First-principles data

monoclinic WTiO4 (#8)
functional: PBE+rVV10L
remark: doubtful: it includes the strain energy of another functional's geometry
formation energy from the elements: -2.42 eV/atom

orthorhombic Ti2TaRu3 (#65)
functional: PET-OMAD-S (machine-learned potential)
formation energy from the elements: -0.61 eV/atom

orthorhombic InGa4P5 (#44)
functional: PBE
formation energy from the elements: -0.37 eV/atom

trigonal In9AlGa2Te3Se9 (#157)
functional: LDA
remark: doubtful: it includes the strain energy of another functional's geometry
formation energy from the elements: -0.44 eV/atom